We ran rev-vdW-DF2 on an ordered monolayer of the aminosilane C10H12F5NSi (O-H* + R-SiMe2(NMe2) → O-SiMe2R* + HNMe2, R = pentafluorophenyl) on hydroxylated α-quartz SiO2(0001) (9.7 geminal silanols/nm²) (coverage 2.44 molecules nm⁻², 2 per surface cell) (remark: this kind of calculation missed its lab check) and found that its monolayer thickness d between the uppermost atoms of the uncoated substrate and of the molecules, neglecting H is 6.5 angstrom. When a B atom (in B2H5; bonded to 3 H and B, and to Al of the surface) of the adsorbed product of the step B2H6 → H* + B2H5* (B2H6 dissociates at its B-H bond) on bare (111)-oriented aluminum surface (θ = 0.91 nm⁻²) is calculated with r2SCAN+rVV10 (remark: the product may have lower forms), the distance from B to its nearest bonded H neighbour is 1.19 angstrom, the longest B-H bond distance is 1.32 angstrom, the d(B–B) is 1.76 angstrom, the B–Al bond length to the surface is 2.17 angstrom and the Δz above the uppermost heavy atom of the adsorbate-free surface is 2.5 angstrom. We ran transition-state theory on RPBE//r2SCAN+rVV10 on the reaction PH3(g) + CH3* → PH2* + CH4(g) (exchange with a surface group; the molecule's H atom bonds to the surface group's C atom, and the rest of the molecule stays on the surface) at a surface Ga atom on otherwise uncovered (110) surface of GaSb (neighbouring Sb atom carrying H, lateral cell area 1.58 nm²) (remark: not checked against measurements) and found that its log10 of the reaction rate per free site in s⁻¹ from the gas at 1 Torr and 400 °C is -6.8, its log10 of the reaction rate per free site in s⁻¹ from the gas at 1 Torr and 550 °C is -5.2 and its log10 of the reaction rate per free site in s⁻¹ from the gas at 1 Torr and 700 °C is -4.1. When gaseous Ni(allyl)(hfac)⁺ (doublet, rearranged, cation of: (allyl)(hexafluoroacetylacetonato)nickel) is calculated with ωB97X-D3(BJ), the zero-point energy is 3.874 eV. When a free-standing (100) slab of polar orthorhombic (Pca21) HfO2 with 6 cation layers (P ∥ c, bare 1×2 slab cell, 1 Ba-for-Hf substitution(s) and 1 O vacancy per 51 Å², dopants mid-film) is calculated with LDA on r2SCAN+rVV10 geometries (remark: not checked against measurements), the dopant solution energy per Ba atom, rock-salt BaO consumed and monoclinic HfO2 released is 1.408 eV per Ba and the absolute change in vacuum-level offset upon doping is 0.85 eV. We ran harmonic transition-state theory on rev-vdW-DF2 on the elementary step AlH2(CH3)* + * → AlH(CH3)* + H* on Ni2Al3(10-11) with Al termination (remark: this method missed its lab check on barriers) and found that its decadic logarithm of the forward rate coefficient in s⁻¹ at 200 °C is 10.3, its decadic logarithm of the forward rate coefficient in s⁻¹ at 300 °C is 10.8, its decadic logarithm of the forward rate coefficient in s⁻¹ at 400 °C is 11.2, its 300 °C reverse rate constant per site at unit coverages, log10(k/s⁻¹) is 9.9 and its log10 of the reaction probability per incident gas molecule at 300 °C is 0.0. We ran r2SCAN+rVV10 on a Co atom (bonded to 5 C and Co) of intact adsorbed dicobalt hexacarbonyl tert-butylacetylene on clean (0001)-oriented α-Al2O3 surface (θ = 0.73 nm⁻²) (remark: a bond of the surface opens) and found that its distance from Co to its nearest bonded C neighbour is 1.72 angstrom, its longest Co-C bond distance is 2.05 angstrom, its d(Co–Co) is 2.48 angstrom and its Δz above the uppermost heavy atom of the adsorbate-free surface is 3.3 angstrom. We ran HSE06//r2SCAN+rVV10 on the removal of one surface atom as LaBr3(g) on clean hexagonal La2O3(0001) after uptake of 3.3 HBr/nm² (cell area 1.20 nm²) (remark: not checked against measurements; a rebuilt layer, which a real surface needn't reach; an upper bound) and found that its ΔE_rem (minimum over sites found, any ligands supplied by the surface) is 7.01 eV.